[HSE] Ti3WPd2 [Cmmm]: density of states N(E) averaged over approximately E_F ± 0.2 eV = 0.712 states/eV per atom
[GGA-PBEsol] AlMn3Cr2 [P4/mmm], +1.5% biaxial strain in the (001) plane: density of states N(E) averaged over approximately E_F ± 0.2 eV = 0.726 states/eV per atom, strain energy per atom = 7.932 meV per atom, avg. in-plane stress (+ = tension) = 7.464 GPa
[PBEsol+SOC] Co8Pd [I4/mmm], +2% biaxial strain in the (001) plane: density of states N(E) averaged over approximately E_F ± 0.2 eV = 1.174 states/eV per atom, largest on-site spin moment = 1.711 Bohr magnetons, largest single-atom μ_orb (magnitude) = 0.079 Bohr magnetons
[r²SCAN] ordered Y2Mg0.5Zn0.5 [P4/mmm]: density of states N(E) averaged over approximately E_F ± 0.2 eV = 1.242 states/eV per atom
[mTASK] BaPtS [P63/mmc]: density of states N(E) averaged over approximately E_F ± 0.2 eV = 0.048 states/eV per atom
[HSE] Pd2B [C2/m]: density of states N(E) averaged over approximately E_F ± 0.2 eV = 0.278 states/eV per atom
[r²SCAN] MoTi3CN3 [Pmm2]: density of states N(E) averaged over approximately E_F ± 0.2 eV = 0.419 states/eV per atom
[r²SCAN] LaNiSiN [P4/nmm]: density of states N(E) averaged over approximately E_F ± 0.2 eV = 0.464 states/eV per atom